Relaxed structures from a DFT study of Si on Al's site at the Sb core of the 30° Shockley partial in AlSb (F-43m)

They can include metastable forms and reference structures, such as a clean host or a free molecule. Learned potentials proposed many of the starting structures, and made any amorphous part.

The defect in the dipole's cell (Al287Sb288Si, charge -1), relaxed in r2SCAN:
576
Lattice="23.3494 -21.4254 1.0394 22.1577 21.4254 -0.9375 0 0 17.4789" pbc="T T T"
Sb 13.612 10.237 -0.396
Al 16.153 11.125 -0.261
Al 31.301 11.178 -0.327
Sb 18.728 6.68 -0.211
Sb 26.317 6.678 -0.178
Al 21.259 7.565 -0.174
Al 28.831 7.573 -0.237
Sb 21.234 10.24 -0.189
Sb 28.799 10.247 -0.24
Al 23.761 11.131 -0.183
Sb 16.182 13.808 -0.232
Al 18.722 14.695 -0.154
Al 26.294 14.705 -0.178
Al 18.798 4.006 -0.138
Al 26.39 4.005 -0.119
Sb 23.771 13.807 -0.144
Sb 18.789 17.371 -0.06
Sb 26.339 17.38 -0.094
Al 24.013 0.438 0.033
Al 21.329 18.279 -0.033
Al 16.425 0.461 0.077
Sb 13.889 -0.449 0.17
Al 14.067 -3.138 0.312
Al 29.271 -3.119 0.252
Sb 31.913 -7.568 0.422
Sb 34.464 -3.913 0.416
Al 11.627 -6.662 0.504
Al 34.444 -6.618 0.524
Sb 11.565 -3.982 0.491
Sb 9.131 -7.587 0.647
Al 6.705 -3.144 0.771
Al 37.024 -3.067 0.912
Sb 6.904 -0.466 0.908
Al 4.407 0.455 1.024
Sb 44.876 -0.465 1.179
Al 42.385 0.448 1.24
Sb 4.629 3.13 1.317
Sb 37.19 -0.407 1.369
Al 7.189 4.01 1.383
Sb 7.242 6.69 1.491
Al 37.578 4.08 1.617
Sb 37.621 6.742 1.655
Al 9.794 7.535 1.698
Sb 35.07 3.261 1.809
Al 32.587 7.633 1.803
Sb 32.567 10.294 1.829
Al 12.344 11.166 1.762
Sb 12.432 2.986 1.873
Sb 14.893 6.647 1.874
Sb 30.096 6.686 1.938
Sb 17.425 10.232 1.936
Al 14.973 3.96 1.97
Al 30.161 4.009 2.003
Sb 22.532 6.676 2.017
Al 17.435 7.55 1.961
Al 25.053 7.566 2.007
Sb 25.022 10.24 1.998
Al 19.96 11.125 1.993
Al 27.541 11.134 1.955
Sb 19.981 13.804 2.032
Sb 27.538 13.807 1.996
Al 22.512 14.701 2.049
Sb 32.739 -0.455 2.117
Sb 20.083 3.117 2.066
Sb 27.656 3.11 2.069
Al 22.604 4.003 2.079
Sb 22.572 17.378 2.141
Al 25.102 18.289 2.113
Sb 17.741 -0.455 2.237
Sb 25.306 -0.459 2.216
Al 20.245 0.447 2.214
Al 27.815 0.437 2.179
Si 12.633 0.382 2.343
Sb 20.398 -18.297 2.398
Al 22.92 -17.393 2.362
Sb 22.992 -14.716 2.443
Al 22.992 -6.689 2.447
Sb 22.931 -4.016 2.371
Al 17.865 -3.127 2.387
Al 25.452 -3.13 2.378
Al 17.973 -13.802 2.505
Al 25.52 -13.824 2.455
Sb 17.977 -11.131 2.53
Sb 25.547 -11.147 2.483
Al 28.081 -10.265 2.531
Al 20.494 -10.248 2.483
Sb 20.472 -7.575 2.462
Sb 28.074 -7.586 2.5
Al 15.412 -6.7 2.536
Sb 15.361 -4.027 2.472
Sb 30.565 -4.015 2.479
Al 33.09 -3.079 2.531
Al 12.926 -10.249 2.648
Al 30.607 -6.694 2.581
Al 35.051 0.721 2.617
Sb 33.169 -11.19 2.689
Sb 12.899 -7.579 2.66
Sb 35.716 -7.561 2.742
Al 10.407 -3.131 2.773
Al 7.892 -6.714 2.86
Sb 7.909 -4.051 2.941
Al 38.265 -6.704 2.982
Sb 38.323 -4.024 3.072
Al 8.143 0.465 3.114
Al 40.886 -3.146 3.172
Sb 3.125 -0.452 3.2
Al 0.62 0.452 3.28
Sb 41.142 -0.476 3.405
Sb 10.532 -0.567 3.498
Al 38.647 0.397 3.508
Sb 8.453 3.109 3.585
Sb 38.801 3.098 3.75
Sb 11.074 6.59 3.91
Al 36.363 7.627 3.851
Al 11.037 3.878 3.972
Al 33.868 4.186 4.004
Sb 33.828 6.825 3.994
Al 13.602 7.54 4.034
Sb 13.611 10.238 3.972
Al 31.308 11.144 4.04
Al 28.834 7.571 4.129
Sb 28.798 10.241 4.129
Al 16.15 11.13 4.11
Sb 16.174 13.816 4.14
Sb 16.282 3.113 4.19
Sb 31.427 3.109 4.174
Al 18.808 4.01 4.236
Al 26.389 3.999 4.247
Sb 18.73 6.681 4.16
Sb 26.32 6.673 4.189
Al 21.26 7.566 4.195
Sb 21.234 10.24 4.179
Al 23.76 11.131 4.186
Sb 23.768 13.806 4.225
Al 18.716 14.698 4.219
Al 26.29 14.704 4.195
Al 31.522 0.412 4.327
Sb 23.877 3.108 4.273
Sb 18.776 17.376 4.319
Sb 26.333 17.381 4.281
Al 21.316 18.283 4.338
Sb 21.529 -0.453 4.401
Sb 29.023 -0.462 4.408
Al 24.036 0.437 4.389
Al 16.514 0.455 4.415
Sb 24.171 -18.293 4.537
Al 26.712 -17.396 4.549
Al 21.656 -3.125 4.543
Sb 14 -0.436 4.49
Al 19.144 -17.4 4.599
Sb 26.783 -14.716 4.64
Al 21.732 -13.825 4.635
Sb 24.261 -7.582 4.641
Al 19.204 -6.689 4.644
Sb 19.145 -4.017 4.57
Sb 26.733 -4.026 4.586
Al 14.085 -3.15 4.649
Al 29.258 -3.125 4.629
Sb 19.213 -14.72 4.672
Al 29.325 -13.833 4.711
Sb 21.752 -11.147 4.665
Sb 29.359 -11.148 4.731
Al 24.276 -10.258 4.665
Al 16.716 -10.249 4.723
Sb 16.692 -7.579 4.706
Al 26.79 -6.701 4.671
Sb 14.204 -11.139 4.806
Al 31.901 -10.263 4.849
Sb 31.916 -7.565 4.791
Sb 34.48 -3.911 4.781
Al 11.663 -6.764 4.899
Al 34.449 -6.618 4.89
Sb 11.624 -4.109 4.922
Sb 9.14 -7.62 5.02
Al 6.692 -3.13 5.154
Al 35.107 0.721 5.232
Al 37.062 -3.101 5.259
Sb 6.871 -0.446 5.301
Al 4.375 0.459 5.409
Sb 44.839 -0.459 5.549
Al 42.335 0.448 5.634
Sb 37.417 -0.474 5.717
Sb 4.62 3.132 5.695
Al 7.179 4.009 5.773
Al 37.603 4.083 5.95
Sb 7.24 6.689 5.867
Sb 37.627 6.744 6.012
Sb 35.113 3.237 6.132
Al 9.796 7.528 6.064
Al 12.342 11.166 6.13
Sb 12.392 3.028 6.213
Sb 14.898 6.651 6.242
Al 32.58 7.632 6.209
Sb 32.568 10.288 6.218
Al 14.937 3.963 6.333
Al 30.15 4.009 6.341
Sb 30.089 6.684 6.308
Al 17.436 7.552 6.33
Sb 17.425 10.233 6.303
Al 27.534 11.117 6.326
Sb 20.092 3.116 6.436
Sb 27.647 3.107 6.439
Sb 22.532 6.674 6.385
Al 25.053 7.559 6.374
Sb 25.015 10.231 6.366
Al 19.961 11.122 6.362
Sb 19.98 13.799 6.398
Sb 27.521 13.785 6.366
Al 22.509 14.697 6.418
Sb 32.956 -0.393 6.473
Al 22.61 4.002 6.45
Sb 22.562 17.373 6.506
Al 25.086 18.286 6.483
Sb 17.785 -0.46 6.599
Sb 25.276 -0.464 6.601
Al 20.278 0.447 6.576
Al 27.774 0.434 6.577
Al 22.911 -17.393 6.733
Sb 22.926 -4.017 6.742
Al 12.61 0.384 6.689
Sb 20.384 -18.296 6.771
Sb 22.987 -14.715 6.814
Al 25.517 -13.822 6.825
Sb 20.47 -7.575 6.832
Al 22.989 -6.69 6.818
Sb 15.383 -4.026 6.824
Sb 30.589 -3.992 6.844
Al 17.885 -3.132 6.752
Al 25.446 -3.133 6.75
Al 17.977 -13.801 6.87
Sb 17.978 -11.131 6.9
Sb 25.547 -11.142 6.854
Al 28.083 -10.259 6.906
Al 20.494 -10.247 6.852
Sb 28.081 -7.577 6.872
Al 15.43 -6.704 6.897
Al 30.617 -6.677 6.949
Al 33.12 -3.043 6.889
Al 12.948 -10.317 7.02
Sb 12.949 -7.67 7.029
Sb 33.169 -11.195 7.057
Sb 35.711 -7.56 7.113
Al 7.875 -6.754 7.224
Al 10.391 -3.294 7.177
Sb 7.868 -4.096 7.315
Al 38.257 -6.7 7.361
Sb 38.303 -4.018 7.467
Al 40.862 -3.134 7.55
Sb 3.088 -0.456 7.564
Al 0.601 0.458 7.634
Al 7.992 0.459 7.581
Sb 10.369 -0.683 7.801
Sb 41.048 -0.455 7.81
Al 38.545 0.479 7.959
Sb 8.457 3.095 7.968
Sb 38.779 3.155 8.135
Al 36.371 7.593 8.227
Al 11.052 3.9 8.331
Al 33.865 4.056 8.349
Sb 11.066 6.606 8.289
Sb 13.61 10.241 8.34
Sb 33.853 6.726 8.355
Al 13.602 7.544 8.399
Al 31.298 11.148 8.412
Sb 16.277 3.106 8.543
Sb 31.389 3.132 8.535
Sb 18.731 6.681 8.528
Al 28.828 7.559 8.502
Sb 28.794 10.23 8.5
Al 16.151 11.126 8.477
Sb 16.179 13.808 8.506
Al 31.602 0.469 8.617
Sb 23.879 3.107 8.647
Al 18.8 4.008 8.599
Al 26.391 4 8.621
Sb 26.314 6.672 8.561
Al 21.26 7.564 8.563
Sb 21.231 10.238 8.55
Al 23.757 11.127 8.556
Sb 23.759 13.801 8.596
Al 18.718 14.695 8.584
Al 26.279 14.696 8.565
Sb 29.093 -0.454 8.747
Sb 18.779 17.371 8.677
Sb 26.308 17.369 8.65
Al 21.315 18.28 8.705
Sb 14.091 -0.489 8.801
Sb 21.519 -0.454 8.788
Al 16.551 0.445 8.772
Al 24.02 0.436 8.774
Sb 24.165 -18.29 8.907
Al 26.704 -17.389 8.924
Sb 19.146 -4.02 8.947
Al 21.655 -3.126 8.917
Al 19.141 -17.39 8.975
Sb 19.208 -14.71 9.047
Sb 26.781 -14.711 9.009
Al 21.729 -13.819 9.007
Sb 21.75 -11.141 9.037
Al 24.276 -10.253 9.035
Sb 24.262 -7.576 9.012
Al 19.204 -6.692 9.019
Al 26.792 -6.694 9.04
Sb 26.738 -4.017 8.956
Al 14.133 -3.166 9.023
Al 29.268 -3.121 8.993
Al 29.326 -13.84 9.09
Sb 29.36 -11.153 9.104
Al 16.712 -10.256 9.095
Sb 16.692 -7.583 9.08
Sb 14.208 -11.173 9.195
Al 31.9 -10.265 9.217
Sb 31.912 -7.567 9.161
Al 11.69 -6.868 9.238
Sb 11.707 -4.241 9.248
Sb 34.464 -3.911 9.155
Al 34.444 -6.617 9.263
Sb 9.137 -7.624 9.387
Al 6.659 -3.139 9.525
Al 37.025 -3.065 9.65
Sb 6.719 -0.453 9.729
Al 4.262 0.475 9.798
Sb 44.851 -0.464 9.904
Al 42.366 0.451 9.97
Sb 37.195 -0.404 10.107
Sb 4.608 3.136 10.069
Al 7.187 3.981 10.161
Sb 7.241 6.669 10.246
Al 37.578 4.081 10.362
Sb 37.619 6.744 10.408
Al 9.79 7.535 10.441
Al 32.586 7.62 10.544
Al 12.342 11.166 10.5
Sb 12.441 3.055 10.567
Sb 35.07 3.261 10.551
Sb 14.912 6.675 10.607
Sb 32.57 10.277 10.571
Al 14.965 3.994 10.691
Al 30.159 4.003 10.745
Sb 30.094 6.678 10.679
Al 17.446 7.566 10.698
Al 25.052 7.561 10.746
Sb 17.429 10.244 10.675
Sb 25.017 10.233 10.736
Al 19.963 11.129 10.733
Al 27.536 11.122 10.693
Sb 27.528 13.791 10.731
Sb 10.434 -0.689 10.787
Sb 20.084 3.116 10.804
Sb 27.653 3.106 10.811
Al 22.603 4.002 10.818
Sb 22.531 6.675 10.755
Sb 19.975 13.805 10.772
Al 22.504 14.698 10.79
Sb 32.741 -0.454 10.859
Al 27.809 0.434 10.924
Sb 22.548 17.372 10.88
Al 25.071 18.282 10.855
Sb 17.773 -0.455 10.989
Sb 25.297 -0.459 10.967
Al 12.83 0.42 10.968
Al 20.263 0.447 10.963
Sb 20.389 -18.295 11.137
Al 22.91 -17.388 11.102
Sb 22.926 -4.013 11.118
Al 17.886 -3.127 11.128
Al 25.448 -3.129 11.121
Sb 22.987 -14.712 11.182
Al 17.97 -13.798 11.249
Al 25.516 -13.821 11.196
Sb 25.544 -11.144 11.223
Al 20.491 -10.245 11.227
Sb 20.467 -7.571 11.21
Sb 28.072 -7.585 11.242
Al 22.988 -6.687 11.191
Sb 15.392 -4.037 11.211
Sb 30.565 -4.016 11.22
Sb 17.972 -11.126 11.278
Al 28.08 -10.264 11.276
Al 15.43 -6.709 11.275
Al 30.607 -6.696 11.322
Al 33.09 -3.079 11.272
Sb 33.166 -11.19 11.429
Al 12.948 -10.319 11.401
Sb 12.947 -7.671 11.419
Al 10.424 -3.301 11.387
Al 35.055 0.721 11.358
Sb 35.715 -7.56 11.48
Al 7.882 -6.738 11.591
Al 38.264 -6.703 11.721
Sb 7.891 -4.078 11.666
Sb 38.321 -4.023 11.811
Al 40.884 -3.145 11.913
Al 8.175 0.387 11.872
Sb 3.017 -0.46 11.955
Al 0.543 0.461 12.026
Sb 41.144 -0.475 12.147
Al 38.649 0.396 12.251
Sb 8.511 3.043 12.328
Sb 38.799 3.098 12.495
Al 36.364 7.629 12.612
Al 11.082 3.896 12.688
Al 33.869 4.186 12.747
Sb 11.076 6.604 12.653
Sb 33.828 6.826 12.739
Sb 13.612 10.246 12.71
Al 13.607 7.55 12.766
Al 16.152 11.136 12.849
Al 31.309 11.144 12.776
Sb 16.273 3.114 12.912
Sb 31.427 3.11 12.917
Sb 18.731 6.682 12.897
Sb 26.319 6.672 12.93
Al 21.26 7.564 12.934
Al 28.833 7.57 12.869
Sb 21.234 10.239 12.919
Sb 28.798 10.24 12.867
Al 23.759 11.129 12.925
Sb 16.174 13.82 12.881
Al 26.285 14.7 12.929
Sb 23.873 3.108 13.015
Al 18.797 4.008 12.969
Al 26.385 3.998 12.989
Sb 23.764 13.803 12.963
Al 18.715 14.7 12.961
Sb 26.324 17.373 13.007
Sb 29.024 -0.462 13.15
Al 16.487 0.447 13.143
Al 24.021 0.437 13.142
Al 31.523 0.413 13.068
Sb 18.773 17.376 13.062
Al 21.312 18.282 13.085
Sb 14.01 -0.467 13.229
Sb 21.509 -0.449 13.17
Sb 24.155 -18.289 13.279
Al 19.14 -17.398 13.341
Al 26.697 -17.387 13.297
Sb 19.138 -4.008 13.329
Sb 26.731 -4.024 13.328
Al 21.65 -3.121 13.293
Sb 19.211 -14.718 13.415
Sb 26.778 -14.71 13.381
Al 21.73 -13.823 13.377
Sb 21.75 -11.145 13.407
Al 24.274 -10.256 13.406
Sb 24.259 -7.58 13.382
Al 19.199 -6.682 13.396
Al 26.788 -6.698 13.411
Al 14.108 -3.142 13.379
Al 29.257 -3.125 13.369
Al 29.326 -13.842 13.459
Sb 29.361 -11.155 13.473
Al 16.712 -10.237 13.475
Sb 16.684 -7.565 13.469
Sb 31.917 -7.57 13.532
Sb 34.481 -3.913 13.521
Sb 14.204 -11.137 13.588
Al 31.902 -10.268 13.593
Al 11.668 -6.767 13.588
Al 34.45 -6.62 13.631
Sb 11.65 -4.119 13.589
Sb 9.144 -7.621 13.749
Al 6.678 -3.127 13.881
Al 37.063 -3.103 14.001
Sb 6.781 -0.446 14.022
Al 35.111 0.72 13.973
Al 4.31 0.465 14.116
Sb 44.824 -0.46 14.317
Al 42.325 0.446 14.388
Sb 4.621 3.129 14.425
Sb 37.421 -0.476 14.46
Al 7.204 3.961 14.502
Sb 7.249 6.654 14.603
Al 37.603 4.083 14.697
Sb 37.629 6.744 14.766
Al 9.798 7.515 14.812
Sb 12.44 3.058 14.939
Sb 35.114 3.237 14.874
Al 12.342 11.162 14.872
Sb 10.281 -0.603 14.95
Sb 14.911 6.677 14.977
Sb 30.091 6.692 15.049
Al 32.582 7.645 14.951
Sb 17.432 10.244 15.043
Sb 32.566 10.303 14.96
Al 14.956 3.998 15.059
Al 30.15 4.015 15.082
Sb 22.53 6.674 15.126
Al 17.446 7.566 15.067
Al 25.052 7.562 15.114
Sb 25.019 10.235 15.106
Al 19.967 11.129 15.102
Al 27.537 11.127 15.063
Sb 19.986 13.804 15.139
Sb 27.53 13.797 15.098
Sb 32.959 -0.394 15.212
Sb 20.08 3.116 15.174
Sb 27.647 3.111 15.179
Al 22.602 4 15.19
Al 22.515 14.7 15.158
Sb 22.574 17.376 15.246
Al 25.102 18.286 15.219
Sb 25.276 -0.462 15.345
Al 20.221 0.446 15.339
Al 27.774 0.437 15.318
Sb 17.704 -0.445 15.376
Al 12.638 0.407 15.364
Sb 20.381 -18.298 15.512
Al 22.906 -17.392 15.477
Sb 22.925 -4.016 15.487
Al 17.86 -3.116 15.505
Al 25.445 -3.131 15.493
Sb 22.986 -14.714 15.555
Al 17.977 -13.798 15.613
Al 25.516 -13.82 15.568
Sb 17.977 -11.128 15.645
Sb 25.548 -11.142 15.593
Al 28.083 -10.256 15.643
Al 20.494 -10.246 15.596
Sb 20.468 -7.573 15.578
Sb 28.083 -7.575 15.609
Al 22.988 -6.689 15.56
Sb 15.351 -3.994 15.594
Sb 30.59 -3.993 15.583
Al 33.121 -3.044 15.629
Al 15.406 -6.674 15.655
Al 30.619 -6.678 15.689
Al 10.371 -3.11 15.734
Sb 33.169 -11.205 15.803
Al 12.928 -10.248 15.779
Sb 12.903 -7.58 15.797
Sb 35.711 -7.563 15.855
Al 7.883 -6.728 15.949
Sb 7.899 -4.072 16.023
Al 38.257 -6.702 16.103
Sb 38.304 -4.019 16.21
Al 8.197 0.404 16.203
Al 40.864 -3.136 16.295
Sb 3.114 -0.457 16.318
Al 0.623 0.454 16.39
Sb 41.05 -0.458 16.565
Al 38.547 0.474 16.705
Sb 8.481 3.058 16.705
Sb 38.783 3.148 16.876
Al 11.055 3.866 17.047
Sb 11.079 6.583 17.042
Al 36.363 7.618 16.968
Al 33.866 4.062 17.088
Sb 33.853 6.734 17.095
Al 13.605 7.539 17.139
Sb 16.267 3.119 17.28
Sb 31.391 3.136 17.274
Al 31.605 0.472 17.354
Sb 23.877 3.11 17.386
Sb 21.507 -0.453 17.525
Sb 29.098 -0.452 17.483
Sb 24.172 -18.291 17.643
Al 19.143 -17.393 17.717
Al 26.712 -17.393 17.656
Sb 26.785 -14.714 17.748
Al 21.732 -13.821 17.748
Sb 24.266 -7.578 17.75
Sb 19.134 -4.015 17.689
Sb 26.742 -4.017 17.693
Al 21.647 -3.125 17.659
Sb 19.212 -14.714 17.786
Al 29.329 -13.84 17.811
Sb 29.361 -11.153 17.835
Sb 21.754 -11.144 17.775
Al 24.279 -10.255 17.775
Al 16.708 -10.247 17.836
Sb 16.68 -7.574 17.823
Al 19.196 -6.688 17.76
Al 26.795 -6.693 17.778
Sb 14.195 -11.139 17.937
Al 31.901 -10.266 17.957
